We ran r2SCAN+rVV10 on BCl$_{3}$ on fluorinated cubic bixbyite Y$_{2}$O$_{3}$(111) with F_br at 3.1 nm⁻² (intact molecule, surface coverage 0.52 nm^-2) and found that its deformation energy of the surface is 0.78 eV, its molecular deformation energy on adsorption is 2.37 eV, its adsorbate-slab interaction energy, excluding deformation energies is -6.21 eV, its nonlocal correlation contribution to the adsorption energy (dispersion) is -0.38 eV, its change in zero-point vibrational energy on adsorption is 0.03 eV and its maximum adsorbate vibrational wavenumber (harmonic approximation) is 1105 cm-1.

When (benzene)(1,3-cyclohexadiene)ruthenium adsorbed on hydroxylated anatase TiO2(001), with 4.7 terminal OH per nm² (intact molecule, surface coverage 0.78 nm^-2) is calculated with r2SCAN+rVV10 (remark: the real surface's reconstruction is left out), the deformation energy of the surface is 0.12 eV, the molecular deformation energy on adsorption is 0.04 eV, the adsorbate-slab interaction energy, excluding deformation energies is -1.01 eV and the nonlocal correlation contribution to the adsorption energy (dispersion) is -0.45 eV.

When HfCp(NMe2)3 adsorbed on dried amorphous SiO2, with strained, exposed Si and 1.4 free OH per nm² (intact molecule, surface coverage 0.69 nm^-2) is calculated with r2SCAN+rVV10 (remark: partly dissociated, with a bond stretched by over 18%; one small patch, and a learned potential made the glass; the surface is metastable, as it has a lower form), the deformation energy of the surface is 3.77 eV, the molecular deformation energy on adsorption is 2.93 eV, the adsorbate-slab interaction energy, excluding deformation energies is -10.25 eV and the nonlocal correlation contribution to the adsorption energy (dispersion) is -0.81 eV.

When TaCl$_{5}$/hydroxylated α-Al$_{2}$O$_{3}$(0001), bridging OH density 15.3 nm⁻² (intact molecule, surface coverage 0.73 nm^-2) is calculated with r2SCAN+rVV10 (remark: a bond of the surface opens), the deformation energy of the surface is 2.06 eV, the molecular deformation energy on adsorption is 1.26 eV, the adsorbate-slab interaction energy, excluding deformation energies is -4.73 eV, the nonlocal correlation contribution to the adsorption energy (dispersion) is -0.50 eV, the change in zero-point vibrational energy on adsorption is 0.02 eV and the maximum adsorbate vibrational wavenumber (harmonic approximation) is 468 cm-1.

We ran r2SCAN+rVV10 on SiMe4 adsorbed on Si(100)-(2×1), with one OH and one H on each dimer, and every OH on the same side of the row (intact molecule, surface coverage 0.85 nm^-2) and found that its deformation energy of the surface is 0.03 eV, its molecular deformation energy on adsorption is 0.01 eV, its adsorbate-slab interaction energy, excluding deformation energies is -0.43 eV and its nonlocal correlation contribution to the adsorption energy (dispersion) is -0.25 eV.

We ran r2SCAN+rVV10 on HF on hydroxylated monoclinic HfO$_{2}$(-111) with 2.3 terminal and 2.3 bridging OH per nm² (intact molecule, surface coverage 0.76 nm^-2) (remark: at best metastable, as a reacted form is lower in r2SCAN+rVV10) and found that its deformation energy of the surface is 0.18 eV, its molecular deformation energy on adsorption is 0.13 eV, its adsorbate-slab interaction energy, excluding deformation energies is -1.08 eV, its nonlocal correlation contribution to the adsorption energy (dispersion) is -0.12 eV, its change in zero-point vibrational energy on adsorption is 0.06 eV and its maximum adsorbate vibrational wavenumber (harmonic approximation) is 2757 cm-1.

We ran r2SCAN+rVV10 on SiH3(NMe2) adsorbed on fluorinated β-Ga2O3(010), with 2.9 terminal F and 8.7 bridging F per nm² (intact molecule, surface coverage 0.73 nm^-2) (remark: the surface is metastable, as it has a lower form) and found that its deformation energy of the surface is 1.42 eV, its molecular deformation energy on adsorption is 1.32 eV, its adsorbate-slab interaction energy, excluding deformation energies is -4.54 eV and its nonlocal correlation contribution to the adsorption energy (dispersion) is -0.48 eV.

We ran r2SCAN+rVV10 on iPrOH adsorbed on bare TiN(100) (coverage 0.86 per nm², intact) and found that its deformation energy of the surface is 0.06 eV, its molecular deformation energy on adsorption is 0.02 eV, its adsorbate-slab interaction energy, excluding deformation energies is -1.02 eV and its nonlocal correlation contribution to the adsorption energy (dispersion) is -0.31 eV.

We ran r2SCAN+rVV10 on SiF4 adsorbed on hydroxylated hexagonal La2O3(0001), with 10.0 OH per nm² (coverage 0.83 per nm², intact) (remark: one of several forms of this termination; the surface is metastable, as it has a lower form; a bond of the surface opens) and found that its deformation energy of the surface is 1.33 eV, its molecular deformation energy on adsorption is 3.79 eV, its adsorbate-slab interaction energy, excluding deformation energies is -7.67 eV, its nonlocal correlation contribution to the adsorption energy (dispersion) is -0.34 eV, its change in zero-point vibrational energy on adsorption is 0.02 eV and its maximum adsorbate vibrational wavenumber (harmonic approximation) is 938 cm-1.

When clean RuAl(110) with adsorbed TaCl$_{5}$ (intact molecule, surface coverage 1.00 nm^-2) is calculated with r2SCAN+rVV10 (remark: at best metastable, as a reacted form is lower in r2SCAN+rVV10), the deformation energy of the surface is 0.77 eV, the molecular deformation energy on adsorption is 2.17 eV, the adsorbate-slab interaction energy, excluding deformation energies is -6.48 eV, the nonlocal correlation contribution to the adsorption energy (dispersion) is -0.76 eV, the change in zero-point vibrational energy on adsorption is 0.02 eV and the maximum adsorbate vibrational wavenumber (harmonic approximation) is 337 cm-1.

When CF$_{4}$ adsorbed on Ru(0001)-(2×2)-O with 0.25 ML O in hcp hollows (intact molecule, surface coverage 0.99 nm^-2) is calculated with r2SCAN+rVV10, the deformation energy of the surface is 0.00 eV, the molecular deformation energy on adsorption is 0.01 eV, the adsorbate-slab interaction energy, excluding deformation energies is -0.33 eV, the nonlocal correlation contribution to the adsorption energy (dispersion) is -0.23 eV, the change in zero-point vibrational energy on adsorption is 0.01 eV and the maximum adsorbate vibrational wavenumber (harmonic approximation) is 1256 cm-1.

When adsorbed B$_{2}$H$_{6}$ on the clean (001) surface of C54-TiSi$_{2}$ (intact molecule, surface coverage 0.64 nm^-2) is calculated with r2SCAN+rVV10 (remark: the thin slab distorts; the surface is metastable, as it has a lower form; at best metastable, as a reacted form is lower in r2SCAN+rVV10), the deformation energy of the surface is 0.13 eV, the molecular deformation energy on adsorption is 0.03 eV, the adsorbate-slab interaction energy, excluding deformation energies is -0.82 eV and the nonlocal correlation contribution to the adsorption energy (dispersion) is -0.20 eV.